Calculated properties

Task: estimate the GGA-PBEsol result for CrZn2Te3 (space group Imm2, No. 44) (at 1.5 GPa).
Answer: net magnetic moment μ 0.67 μB per atom

Task: estimate the GGA-PBEsol result for Fe7Ru (space group Im-3m, No. 229).
Answer: net magnetic moment μ 2.10 μB per atom

Q: What does GGA-PBE give for TiTa3Co8 (space group P-4m2, No. 115)?
A: The net magnetic moment μ is 0.20 μB per atom.

Task: estimate the GGA-PBEsol result for AgCuMn2As2 (space group Pmm2, No. 25).
Answer: net magnetic moment μ 0.00 μB per atom